OH⁻ formation from gaseous TiCl(OH)2 by electron-induced ion-pair dissociation, leaving TiCl(OH)⁺ by ωB97M-V//ωB97X-D3(BJ) (remark: not checked against measurements) -> thermodynamic threshold energy at 0 K 10.70 eV
fluorinated wurtzite ZnO(10-10) with 11.9 F/nm², ligand transfer F* + TiCl4 → Cl* + TiFCl3, which hands Cl to a top Zn atom (originally bonded to 4 F and 1 O), simulation cell with a 1.34 nm² cross-section parallel to the surface by HSE06-D3(BJ)//r²SCAN+rVV10 (remark: r2SCAN+rVV10 missed its lab check on barriers; a higher saddle may lie on the way; a ligand has nearly transferred in the adsorbed state; a lower path may exist; includes a rearrangement after desorption; the barrier may be largely the molecule's release from another site; the saddle covers only part of the step; the surface is metastable, as it has a lower form) -> maximum energy climb along the path through desorption, from any state to a later one 0.92 eV
amorphous Si46N32C26H28 (SiCN:H, [H] = 21 at.%), reaction Si-N + H2O → Si-OH + H-N of one molecule with one Si-N bond, at one 1.79 Å bond picked for a low transition state and for a low product, with the attacked Si bonded to 1 H and 3 N, and the leaving N to 3 Si at angles of 89° and 120° to the bond, at the transition state by r²SCAN+rVV10 (remark: the glass is a bond-switching model; the highest of 2 saddles) -> atoms-in-molecules (AIM) charge on the Si undergoing attack 2.96 e, partial charge (Bader) on the leaving N -2.29 e, Bader charge q of the O from the incoming molecule -1.30 e, q_Bader(transferred H) 0.61 e
gaseous Rh(allyl)3⁺, doublet, cation of: tris(allyl)rhodium by ωB97X-D3(BJ) -> zero-point energy 5.881 eV
bare (111)-oriented copper surface, F atom (bonded to Mo; F-Mo 1.83 Å; one of 2 alike) of intact adsorbed MoF6, coverage = 1.14/nm2 by r²SCAN ΔSCF on r²SCAN+rVV10 geometries (remark: its lab check passed, but had no case like this; a charge-transfer final state, so the main line may lie higher) -> F 1s core-level binding energy relative to E_F (calibrated against one experimental peak) 683.46 eV
scandium-doped wurtzite AlN (16.7% of cation sites), relaxed lattice parameters and positions (zero stress), one Al40Sc8N48 SQS, no configurational averaging by r2SCAN meta-GGA (remark: the same calculation in r2SCAN+rVV10 missed its lab check) -> ordinary component of the high-frequency dielectric tensor, E ⊥ c 4.58, electronic contribution-only relative permittivity ε_∞,33, 3 ∥ c 4.79
LaIrAs [I4_1md, No. 109], r²SCAN geometry by r²SCAN + spin-orbit coupling + Boltzmann transport with a constant mean free path (remark: the same calculation in r2SCAN missed its lab check) -> 295 K Hall concentration (unsigned, from the mean Hall coefficient) 2.46 ×10²² cm⁻³, Hall mobility per nanometre of carrier mean free path (T = 295 K) 1.15 cm²/Vs
scandium-doped wurtzite AlN (41.7% of cation sites), (0001) film under 0% biaxial strain, one quasirandom Al28Sc20N48 supercell, lowest of the unconstrained polarization-reversal paths found, 48 f.u. reversed by DFT-LDA (remark: not checked against measurements) -> polarization switching barrier 49.5 meV per formula unit
amorphous InGaZnO4 quenched at 3 K/ps, O atom (bonded to 1 In, 2 Ga and 1 Zn at 1.92 to 2.25 Å), pristine, quenched model 8 by LAK on r²SCAN geometries (remark: such values missed their lab check; a learned potential made the glass) -> ¹⁷O quadrupole coupling C_Q (eQV_zz/h) -1.80 MHz
fluorosilicate glass (SiOF) with 7% F (modelled as Si36F8O68), reaction Si-O + NH3 → Si-NH2 + H-O of one molecule with one Si-O bond, at one 1.62 Å bond picked as typical, with the attacked Si bonded to 4 O, and the leaving O to 2 Si at an angle of 141° to the bond by r²SCAN on r²SCAN+rVV10 geometries (remark: not checked against measurements; the glass is a bond-switching model) -> E(pre-reaction complex) − E(empty glass) − E(free molecule) -0.24 eV
monoclinic (P21/c) Hf0.5Zr0.5O2 with Sc on 6.25% of the cation sites, compensating vacancies on 1.56% of the O sites and uncompensated vacancies on 3.12% of the O sites, stress-free, one quasi-random Hf15Zr15Sc2O61 cell by r2SCAN meta-GGA (remark: not checked against measurements) -> shortest cell edge in the pseudocubic setting 5.137 Å, intermediate pseudocubic lattice parameter 5.193 Å, length of the longest pseudocubic cell edge 5.297 Å
Ti_Sc at the Σ5 (310)[001] STGB in L1₂ Al3Sc, solute replacing Sc at 2.2 Å from the GB plane, coverage of 1 atom per 1.06 nm² by r2SCAN meta-GGA (remark: not checked against measurements) -> segregation energy from substitutional solution in the Al3Sc bulk (negative when the solute is bound) 0.07 eV